r2SCAN predicts that cubic SnNi$_2$Y in Fm$\bar{3}$m has a mean Y Bader volume of 13.8 Å^3, a mean Ni Bader volume of 15.8 Å^3 and a mean Sn Bader volume of 21.4 Å^3.
r2SCAN+rVV10 gives monoclinic Ta$_2$AuS$_6$ in C2/m a hyperbolic spectral bandwidth Δ(ħω) of 0.23 eV and a mean imaginary part of the interband dielectric function from 800 to 2500 nm of 9.6.
r2SCAN predicts that monoclinic BaBeAsO$_4$F in Cc has a ΔH$_f$ of -2.7 eV atom⁻¹.
r2SCAN gives tetragonal Gd$_3$Si$_6$N$_{11}$ in P4bm a mean Gd Bader volume of 15.4 Å^3, a mean Si Bader volume of 3.1 Å^3 and a mean N Bader volume of 16.0 Å^3.
r2SCAN predicts that Fr2SnO3 in Cmcm has a CBM effective mass of 0.30 m₀.
r2SCAN+U predicts that CuMn2F9 in C2/m has a ΔH$_f$ of -2.4 eV atom⁻¹.
r2SCAN gives trigonal TcMgAcO$_6$ in P312 an ab-plane effective electron mass of 1.4 m₀ and an electron m* (∥ c) of 1.1 m₀.
r2SCAN gives orthorhombic In$_6$AgSc$_5$ in Immm a ΔH$_f$ of -0.5 eV atom⁻¹.
r2SCAN predicts that Sm2Pd2Pb in P4/mbm has a Sm 5d partial density of states at the Fermi level per eV per Sm atom of 0.72, a Pd 4d partial density of states at the Fermi level per eV per Pd atom of 0.13, a Pb 6s partial density of states at the Fermi level per eV per Pb atom of 0.032 and a Pb 6p partial density of states at the Fermi level per eV per Pb atom of 0.44.
r2SCAN predicts that Ba2Pt4Ge3Bi in P-4m2 has an absorptive part of the interband relative permittivity at 3 eV of 8.1 and an absorptive part of the interband relative permittivity at 5 eV of 7.8.
r2SCAN+rVV10 gives monoclinic Y$_2$EuTe$_4$ in P2/m a magnetic polarization J of 0.33 T and a spin polarization at E$_F$ of 90 %.
r2SCAN predicts that rhombohedral AlZn$_2$Pd$_4$La in R$\bar{3}$m has a real permittivity ε′ at 633 nm of -11 and an optical dielectric constant (imaginary part, 633 nm) of 9.9.